| Crystal | Space group | Case | Theory | Remark | Result |
|---|---|---|---|---|---|
| SnGe3S2Se2 | Pm | biaxially strained by +1.6% in the (001) plane | optB88-vdW | - | calculated E_gap 1.15 eV |
| Al4PSb3 | Pmm2 | biaxially strained by +2% in the (001) plane | MACE-MPA-0+D3(BJ) (machine-learned potential) | without LO-TO splitting | highest-frequency Γ mode without LO–TO splitting 376 cm-1 |
| tungsten diarsenide (WAs2) | I4/mmm | - | vdW-DF-C09 | - | volume per atom 18.0 A^3/atom |
| Cs4TiGeCl12 | R-3m | under 8 GPa | PBE | - | relative volume change -28.36 % |
| hafnium germanate (HfGeO4) | Cmmm | - | WC | - | hole effective mass mh* harmonically averaged over directions 1.810 mₑ |
| cadmium selenate (CdSeO4) | Cmcm | +2.25% [100] uniaxial strain, lateral dimensions fixed | PBE | - | mean NN distance 1.767 Å; shortest Cd–neighbor distance in the first coordination shell 2.246 Å; longest Cd–neighbour distance in the first coordination sphere 2.412 Å |
| MgSn3Cd2O6 | P4mm | under 4.5 GPa | PBE+D3(BJ) | - | volume per atom 14.7 A^3/atom |
| GeSiCSn | P3m1 | - | PBEsol | - | volume per atom 18.3 A^3/atom |